Q: What does r2SCAN+U give for Cr2FeO8 (C2/m, #12)?
A: The E_f is -1.4 eV atom⁻¹.

Task: estimate the r2SCAN+D4 result for Si2Br5 (P-1, #2).
Answer: E_f -0.6 eV atom⁻¹

Experimentally, MnS (cubic) has a formation enthalpy of -214.2 kJ/mol (298 K).
Task: estimate the r2SCAN result for MnS (P4/nmm).
Answer: E_f -1.0 eV atom⁻¹

Task: estimate the r2SCAN result for Al2VO4 (P4122).
Answer: E_f -3.0 eV atom⁻¹